Calculated properties

An O atom (bonded to 1 Ga and 3 Zn; 3.94 Å from the defect) at interstitial H (charge +1; as a hydroxyl; nearest metals Ga at 2.3 Å, Zn at 2.5 Å, Zn at 2.6 Å, Ga at 2.6 Å and Zn at 2.8 Å) in amorphous InGaZnO4 generated with a cooling rate of 270 K/ps was studied in LAK on r2SCAN geometries (remark: such values missed their lab check; a learned potential made the glass; includes a lasting rearrangement of the glass), where its quadrupole coupling C_Q of ¹⁷O equals -2.76 MHz.
Within DFT-HSE06, substitutional B on the Si site in hafnon (HfSiO4) (charge 0, spin 1/2, about Cs symmetry, nucleus: Hf with 8 O at 2.11 to 2.33 Å, 3.94 Å from the atom with the most spin) (remark: the isotropic part lacks core polarization) is found to have an isotropic ¹⁷⁷Hf hyperfine coupling a of -2.82 MHz and an axial ¹⁷⁷Hf hyperfine coupling b (A∥ = a + 2b) of 0.21 MHz.
Within LAK + Boltzmann transport with a constant mean free path, Pd2LaGe2 (space group I4/mmm) (r2SCAN structure) (remark: the same calculation in r2SCAN missed its lab check) is found to have an apparent carrier density from the size of the mean Hall coefficient at 295 K of 7.65 ×10²² cm⁻³ and a Hall mobility at 295 K per nm of mean free path of 0.662 cm²/(V s).
Ru interstitial in a-Si3N4 (mean over cells' lowest sites) was studied in PBEsol on r2SCAN geometries (remark: not checked against measurements; a learned potential made the glass; the guest binds to a flaw of the glass in some cells; charge or spin leaves the guest in some cells; an electronic state is unsure; inside a band), where its transition level above valence band (+4/+3) equals -0.98 eV.
Calcium replacing aluminum at the prismatic stacking fault on the (11-20) plane in AlN (space group P63mc) (with a shift of 1/2[1-101], charge -1) was studied in HSE06 on r2SCAN geometries (remark: not checked against measurements), where its segregation energy (on the site nearest the fault plane, negative if bound) equals -0.669 eV.
the aqueous conversion of [Co(C5H8NO2)(H2O)4]⁺ (octahedral, quartet, ligand bound by 1 amine N and 1 carboxyl O) to [Co(C5H8NO2)(H2O)3]⁺ (trigonal bipyramidal, quartet, ligand bound by 1 amine N and 1 carboxyl O) (balanced by liquid water; ligand, in any protonation state: L-prolinate) was studied in LC-ωPBE-D3(BJ)/SMD//B3LYP-D4 with no outer waters (remark: not checked against measurements), where its standard Gibbs energy change at 25 °C equals 11.4 kJ/mol.
Within r2SCAN with HSE06 band edges, substitutional Pb on the Si site in α-quartz SiO2 (space group P3221) (with the pure elements as reservoirs) (remark: not converged with the cell's size; not checked against measurements) is found to have a formation energy with Fermi level in mid gap of 7.96 eV and a most stable charge with Fermi level in mid gap of 0.00 e.
a shorted capacitor of wurtzite Al0.67Sc0.33N (0001) between Ru(0001) electrodes (8 cation planes thick, ordered alloy with zigzag chains of the rarer cation, hcp Ru strained to fit the film, abrupt single-domain model) was studied in r2SCAN+rVV10 (remark: not checked against measurements), where its out-of-plane zero-field polarization of the structure in the film's middle (counted from the layered hexagonal structure) equals 108.4 μC/cm², its electric displacement field in the film's middle equals 109.3 μC/cm², its out-of-plane strain in the film's middle (relative to the bulk at the same in-plane lattice) equals 0.4 % and its mean out-of-plane polar cation-anion offset in the bulk equals 0.50 Å.
the gas-phase ligand exchange Rh(cod)Cp + Al(CH3)3 → Rh(CH3)(cod) + Al(CH3)2Cp (cod: 1,5-cyclooctadiene) was studied in ωB97X-D3(BJ), where its transition-state entropy at 298 K and 1 bar (relative to the separated reactants, singlet path, step 1 of 2) equals -208.7 J/(mol K) and its zero-point contribution to the transition-state enthalpy (relative to the separated reactants, singlet path, step 1 of 2) equals 7.0 kJ/mol.
an isolated MgO(100) slab of 8 cation planes built from the B1 (Fm-3m) phase (2×2 cell, with 1 × (O added as a peroxide) on each face per 35 Å² cell) was studied in r2SCAN+rVV10 (remark: not checked against measurements), where its surface stress along the cell's 5.92 Å edge (positive if tensile) equals 2.30 N/m, its surface stress perpendicular to the cell's 5.92 Å edge (positive if tensile) equals 2.30 N/m and its magnitude of the shear surface stress along the cell's 5.92 Å edge equals 0.00 N/m.
the gas-phase reaction AlMeCl2(thf) → AlMeCl2 + THF (thf: tetrahydrofuran) was studied in ωB97M(2)//PBE0-D3(BJ) (remark: this method missed its lab check), where its bond dissociation enthalpy at 298 K equals 132.7 kJ/mol.
a tetragonal BaTiO3(001) film (space group P4mm) between two short-circuited SrO-terminated SrIrO3(001) electrodes (17 cation planes thick, ending in TiO2, cubic perovskite SrIrO3 strained to fit the film, abrupt single-domain model, at the interface that the polarization points away from) was studied in r2SCAN+rVV10 (remark: not checked against measurements), where its areal density of contacts from the film's Ti to the electrode's Sr equals 25.4 per nm², its shortest length of contacts from the film's Ti to the electrode's Sr equals 3.40 Å, its mean length of contacts from the film's Ti to the electrode's Sr equals 3.40 Å, its areal density of contacts from the film's Ba to the electrode's Sr equals 6.4 per nm², its shortest length of contacts from the film's Ba to the electrode's Sr equals 3.89 Å and its mean length of contacts from the film's Ba to the electrode's Sr equals 3.89 Å.
Within RPBE, substitutional Cd on the Sc site in L12 ScAl3 (remark: not checked against measurements) is found to have a relaxation volume of 7.3 Å³, a slope of the formation energy with tensile biaxial strain in the (001) plane of -59 meV/% and a slope of the formation energy with tensile strain under uniaxial stress along [100] of -24 meV/%.
the TiSi(210) surface reaction SiClI* → SiCl* + I* (Si-terminated slab, cell edges b < c < a) was studied in optB88-vdW//rev-vdW-DF2 (remark: not checked against measurements), where its reaction energy (each species adsorbed separately) equals 0.08 eV.
Within r2SCAN+rVV10//rev-vdW-DF2, SiCl2N(C(CH3)(NCH3))(CH3) adsorbed on Sc/Si-terminated ScSi(010) (axes c < a < b) (remark: the same calculation in rev-vdW-DF2 missed its lab check) is found to have a formation energy (against CH4(g), NH3(g), SiH4(g), HCl(g) and H2(g)) of 0.11 eV.
Within DFT-r2SCAN, interstitial Ti in 4H-SiC (space group P63mc) (in the lowest form on its migration path) (remark: not checked against measurements) is found to have a relaxation volume (charge +2, Fermi level at the valence band top) of 13.0 Å³ and a relaxation volume (charge +2, Fermi level at the conduction band bottom) of 13.7 Å³.